Calculated properties

[DFT (r2SCAN)] 4H-carborundum, As–N defect pair (As_Si–N_i), 4H polytype, charge 0, C1 symmetry, local vibrational mode: the 2nd highest of 2 (remark: may lie within the host's longitudinal optical band): fraction of the mode's kinetic energy on a C atom 1.42 Å from the defect's N atom = 0.29, mode kinetic energy fraction on the defect N = 0.23, fractional contribution to the mode kinetic energy from a C atom in the neighbourhood of the defect = 0.19, fraction of the mode's kinetic energy on a Si atom 1.65 Å from the defect's N atom = 0.12, polar angle θ of the displacement relative to c (defect N) = 51 deg
[DFT (r2SCAN)] 2H-tungsten(IV) sulfide (P6_3/mmc, hexagonal), Mo–H defect pair (Mo_W–H_i), 2H polytype, at the measured lattice, charge +1, Cs symmetry, local vibrational mode: the 2nd highest of 5: mode kinetic energy fraction on the defect H = 1, polar angle θ of the displacement relative to c (defect H) = 90 deg
[DFT (r2SCAN)] α-calcium difluoride, O–O defect pair (OF–OF), charge 0, D2h symmetry, local vibrational mode: the highest of 3, mainly a stretch of O-O: fraction of the mode's kinetic energy on the other of the two defect O atoms = 0.50, fraction of the mode's kinetic energy on one of the two O atoms of the defect = 0.50, angular deviation from ⟨100⟩ of the motion of the other atom of the defect's oxygen pair = 1 deg
[DFT (r2SCAN)] gallium monoarsenide, N–Zn defect pair (NAs–ZnGa), charge -1, C3v symmetry, local vibrational mode: the 2nd highest of 2: mode kinetic energy fraction on the defect N = 0.94, displacement angle θ relative to ⟨111⟩ (defect N) = 0 deg
[DFT (r2SCAN)] ZnTe (F-43m), P on Te's site next to interstitial H, charge 0, C3v symmetry, local vibrational mode: the 6th highest of 7 found about its light atoms, mostly of atoms other than the defect's H and P, 2-fold degenerate, in a phonon gap (remark: the defect has a further local mode, which wasn't calculated): fractional contribution of a nearby tellurium atom to the kinetic energy of the mode (4th highest of 4 such contributions) = 0.04
[DFT (r2SCAN)] C-type yttrium sesquioxide, Si–vacancy defect pair (SiY–VO), charge +2, C1 symmetry, local vibrational mode: the 4th highest of 4, mostly of atoms other than the defect's Si: KE(O)/KE(mode) for O at 1.69 Å from defect Si (higher ratio of 2 such atoms) = 0.36, KE(O)/KE(mode) for O at 1.68 Å from defect Si (higher ratio of 2 such atoms) = 0.27, KE(O)/KE(mode) for O at 1.68 Å from defect Si (lower ratio of 2 such atoms) = 0.20, mode kinetic energy fraction on the defect Si = 0.08, KE(O)/KE(mode) for O at 1.69 Å from defect Si (lower ratio of 2 such atoms) = 0.07
[DFT (r2SCAN)] zinc-blende InP (F-43m), Be on In's site next to Mg on In's site, charge 0, Cs symmetry, local vibrational mode: the 4th highest of 11 found about its light atoms, mainly a stretch of P-Mg (remark: the defect has a further local mode, which wasn't calculated; further local modes may be missing): mode kinetic energy fraction on the defect Mg = 0.45, fraction of the mode's kinetic energy on a P atom 2.50 Å from the defect's Mg atom = 0.28, mode KE fraction on one P at 2.47 Å from defect Mg (higher of 2 values) = 0.10, lower of the kinetic energy distribution (KED) fractions for the 2 phosphorus atoms 2.47 Å from the defect's magnesium = 0.10, displacement angle θ relative to ⟨111⟩ (defect Mg) = 23 deg
[DFT (r2SCAN)] bixbyite diindium trioxide, Hf–O defect pair (Hf_In–O_i), charge -1, C1 symmetry, local vibrational mode: the 5th highest of 5, mostly of atoms other than the defect's O (remark: may lie within the host's longitudinal optical band): normalised kinetic energy distribution (KED) weight in the mode for a neighbouring O atom 2.58 Å away from the defect's O = 0.18, normalised kinetic energy distribution (KED) weight in the mode for a neighbouring O atom 2.64 Å away from the defect's O = 0.13, normalised kinetic energy distribution (KED) weight in the mode for a neighbouring O atom 2.66 Å away from the defect's O = 0.08, mode kinetic energy fraction on the defect O = 0.05
[DFT (r2SCAN)] zinc-blende GaP (F-43m), O on P's site next to interstitial H, charge 0, C3v symmetry, local vibrational mode: the 3rd highest of 4, shared by the defect's O and H, 2-fold degenerate (remark: the cell may be too small): mode kinetic energy fraction on the defect O = 0.56, mode kinetic energy fraction on the defect H = 0.12, fraction of the mode's kinetic energy on a nearby P atom (largest contribution among 3 such atoms) = 0.06, fraction of the mode's kinetic energy on a nearby P atom (2nd largest contribution among 3 such atoms) = 0.06, modal KE fraction (nearby P, 3rd highest value of 3) = 0.06
[DFT (r2SCAN)] zinc monoxide, Si–Sn defect pair (SiZn–SnZn), charge +2, Cs symmetry, local vibrational mode: the 6th highest of 6, mostly of atoms other than the defect's Si, in a phonon gap: fraction of the mode's kinetic energy on one O atom 1.62 Å from the defect Si atom = 0.13, KE(O)/KE(mode) for O at 1.66 Å from defect Si (higher ratio of 2 such atoms) = 0.13, mode kinetic energy fraction on the defect Si = 0.09, KE(O)/KE(mode) for O at 1.66 Å from defect Si (lower ratio of 2 such atoms) = 0.09, fraction of the mode's kinetic energy on one O atom 1.67 Å from the defect Si atom = 0.08, fractional contribution to the mode kinetic energy from a Zn atom in the neighbourhood of the defect = 0.06
[DFT (r2SCAN)] polar orthorhombic hafnium(IV) oxide (Pca2_1, orthorhombic), Zr–H defect pair (Zr_Hf–H_i), charge +1, C1 symmetry, local vibrational mode: the 2nd highest of 3, a bend or wag of H across its bond to O: mode kinetic energy fraction on the defect H = 0.91, fraction of the mode's kinetic energy on one O atom 0.97 Å from the defect H atom = 0.05
[DFT (r2SCAN)] cubic Sc2O3 (Ia-3), F on O's site next to interstitial H, charge 0, C1 symmetry, local vibrational mode: the highest of 3: mode kinetic energy fraction on the defect H = 0.98, displacement angle θ relative to ⟨111⟩ (defect H) = 14 deg
[DFT (r2SCAN)] monoclinic zirconium(IV) oxide, Ge–O defect pair (Ge_Zr–O_i), charge +2, at a 3-fold site of O, C1 symmetry, local vibrational mode: the highest of 2, mainly a stretch of O-O: normalised kinetic energy distribution (KED) weight in the mode for a neighbouring O atom 1.47 Å away from the defect's O = 0.52, kinetic-energy share of the mode on the defect's O lying closer to its nearest O neighbour = 0.47
[DFT (r2SCAN)] gallium mononitride, Al–vacancy defect pair (AlGa–VGa), charge -3, C1 symmetry, local vibrational mode: the 3rd highest of 5 found about its light atoms, in a phonon gap: fraction of the mode's kinetic energy on one N atom 1.79 Å from the defect Al atom = 0.33, mode kinetic energy fraction on the defect Al = 0.30, mode kinetic energy fraction on the larger contributor of 2 nearby Ga atoms = 0.10, mode kinetic energy fraction on the smaller contributor of 2 nearby Ga atoms = 0.10, fraction of the mode's kinetic energy on one N atom 1.90 Å from the defect Al atom = 0.03, fraction of the mode's kinetic energy on one N atom 1.91 Å from the defect Al atom = 0.03
[DFT (r2SCAN)] HfZrO4 (Pc), Si on Hf's site next to interstitial O, polar orthorhombic phase, Hf and Zr in alternate (001) planes, charge +2, at a 4-fold site of O, C1 symmetry, local vibrational mode: the 4th highest of 5, mainly a stretch of O-Si: fraction of the mode's kinetic energy on one O atom 1.64 Å from the defect Si atom = 0.55, mode kinetic energy fraction on the defect Si = 0.33, fraction of the mode's kinetic energy on one O atom 1.65 Å from the defect Si atom = 0.05
[DFT (r2SCAN)] 2H-tungsten(IV) selenide, Cl–vacancy defect pair (ClSe–VSe), 2H polytype, at the measured lattice, charge 0, C1 symmetry, local vibrational mode: the only one (remark: may lie within the host's longitudinal optical band): mode kinetic energy fraction on the defect Cl = 0.51, mode KE fraction on one W at 2.43 Å from defect Cl (max. of 3 values) = 0.08, mode KE fraction on one W at 2.43 Å from defect Cl (2nd highest of 3 values) = 0.05, kinetic energy fraction of the mode localised on the 3rd largest contributor of the 3 W neighbours at 2.43 Å from the defect Cl = 0.04, polar angle θ of the displacement relative to c (defect Cl) = 12 deg